Crystal, Case, Functional, Remark, Initial-state Zn 1s binding-energy shift (relative to its element's mean in the defect-free film) [eV], Initial-state Zn 1s binding-energy shift (relative to the same atom without the defect) [eV]
a-InGaZnO4 (cooling rate 270 K/ps), "Zn atom (bonded to 5 O; 3.54 Å from the defect) at an O vacancy (charge 0; the missing O was bonded to 2 In, 1 Ga and 1 Zn; nearest metals Ga at 1.5 Å, Zn at 2.2 Å, In at 2.3 Å, In at 2.8 Å and Ga at 3.3 Å)", DFT (r2SCAN), not checked against measurements; a learned potential made the glass; with the core hole its sign may differ, 0.05, 0.14